formula	space group	case	lab value	functional	remark	result
Br1 I3 Sn2	No. 156	-	-	PBE+D3(BJ)	-	density 4.993 g/cm³; mean distance to the nearest neighbour 3.126 Å; lattice constant a 4.430 Å; lattice constant c 13.66 Å; mean distance from the Sn site to its 6 nearest neighbours 3.141 Å
Ge1 Se1 Sn1 Te1	No. 99	-	-	LDA	without LO-TO splitting	top optical phonon 167 cm⁻¹
Ag1 Ti3	No. 221	under biaxial strain of -1% in the (001) plane	-	r²SCAN	-	net moment 0.0 μB per atom
CaCu5-type LaNi₅	-	-	a = 5.023, c = 3.983 Å (CaCu5 type), density = 8.3 g/cm³ (CaCu5 type, X-ray density from lattice constants)	PBEsol	-	lattice constant a 4.922 Å; lattice constant c 3.925 Å; density 8.719 g/cm³; mean distance to the nearest neighbour 2.493 Å
rocksalt YSe	No. 225	-	bulk modulus = 82 GPa	LDA	-	bulk modulus 96 GPa
wolframite-type ScTaO₄	No. 13	under biaxial strain of -4.5% in the (001) plane	-	r²SCAN	-	energy relative to the unstrained cell 52.70 meV/atom; mean in-plane stress, positive in tension -17.00 GPa
Al1 Ga1 N2	No. 156	under biaxial strain of +1% in the (112̄0) plane	-	PBEsol	-	lattice constant a 3.165 Å; lattice constant c 5.147 Å; density 4.676 g/cm³; mean distance to the nearest neighbour 1.918 Å; shortest distance from N to its first shell of neighbours 1.911 Å; longest distance from N to its first shell of neighbours 1.973 Å
Sc3GaN4	P4/mmm	-	-	PBE0	-	calculated smallest direct gap 1.989 eV